DFT results

Calculations on an O atom (bonded to 2 Ga and 1 Zn; 3.61 Å from the defect) at an O vacancy holding one H (charge -1; as H on metal; the missing O was bonded to 2 In and 1 Zn; nearest metals In at 2.1 Å, In at 2.1 Å, Zn at 2.2 Å, Zn at 2.7 Å and Zn at 3.6 Å) in low-density a-InGaZnO4 model with ρ = 4.75 g·cm⁻³ with HSE06 on r2SCAN geometries (remark: such values missed their lab check; a learned potential made the glass; metals trap two of the electrons, and in HSE06 such forms are almost never as stable as charge +1) yield a NQCC C_Q for ¹⁷O of -4.98 MHz.
With DFT-r2SCAN, we obtain for an O atom (bonded to 3 In and 1 Zn; 2.92 Å from the defect) at an O vacancy (charge 0; the missing O was bonded to 4 Zn; nearest metals Zn at 1.5 Å, Zn at 1.8 Å, Zn at 1.9 Å, Zn at 3.2 Å and Zn at 3.3 Å) in amorphous indium gallium zinc oxide with an atomic ratio of In:Ga:Zn = 1:1:4 (remark: such values missed their lab check; a learned potential made the glass) a NQCC C_Q for ¹⁷O of 3.18 MHz and an electric field gradient asymmetry parameter of 0.55.
With LAK on r2SCAN geometries, we obtain for an O atom (bonded to 1 In and 2 Ga; 3.12 Å from the defect) at interstitial H (charge -1; as H on metal; nearest metals Zn at 1.7 Å, In at 2.0 Å, Zn at 2.4 Å, Ga at 3.2 Å and In at 3.2 Å) in amorphous indium gallium zinc oxide with an atomic ratio of In:Ga:Zn = 4:2:3 (remark: such values missed their lab check; a learned potential made the glass; usually not the lowest form at this charge) a NQCC C_Q for ¹⁷O of 4.97 MHz.
Calculations on an O atom (bonded to 2 In and 2 Ga at 1.92 to 2.29 Å) in amorphous InGaO_x (In/Ga = 1/2) (quenched sample no. 1, free of defects) with LAK on r2SCAN geometries (remark: such values missed their lab check; a learned potential made the glass) yield a NQCC C_Q for ¹⁷O of 2.74 MHz.
With HSE06 on r2SCAN geometries, we obtain for an O atom (bonded to 1 In and 3 Ga; 3.61 Å from the defect) at interstitial H (charge +1; as a hydroxyl; nearest metals Ga at 2.5 Å, In at 2.7 Å, Zn at 2.7 Å, In at 2.9 Å and Ga at 2.9 Å) in amorphous indium gallium zinc oxide with an atomic ratio of In:Ga:Zn = 1:2:1 (remark: such values missed their lab check; a learned potential made the glass) a NQCC C_Q for ¹⁷O of -3.28 MHz.
Calculations on an O atom (bonded to 3 In; 2.96 Å from the defect) at an O vacancy (charge +2; the missing O was bonded to 3 In; nearest metals In at 2.3 Å, In at 2.3 Å, In at 2.5 Å, In at 3.1 Å and In at 3.2 Å) in amorphous indium gallium zinc oxide with an atomic ratio of In:Ga:Zn = 10:1:1 with HSE06 on r2SCAN geometries (remark: such values missed their lab check; a learned potential made the glass) yield a NQCC C_Q for ¹⁷O of 4.72 MHz.